| Crystal | Space group | Case | Functional | Remark | ω$_{max}$(Γ) [cm^-1] |
|---|---|---|---|---|---|
| rock salt ZrN | - | - | AM05 | without LO-TO splitting | 495 |
| A15 V$_{3}$As | - | +1.5% biaxial strain parallel to (110) | PET-OMat-S (machine-learned potential) | without LO-TO splitting | 266 |
| Na$_{2}$LiF$_{3}$ | No. 164 | -1% biaxial strain parallel to (0001) | PET-OMAD-S (machine-learned potential) | without LO-TO splitting | 504 |
| cubic perovskite AgTaO$_{3}$ | - | - | DFT (PBE) | without LO-TO splitting | 526 |